Computed values

- defect chalcopyrite cadmium gallium telluride, neutral tellurium monovacancy, 35-atom cell, chemical potentials of the pure elements: PET-OMat-S (machine-learned potential) ΔEf 1.97 eV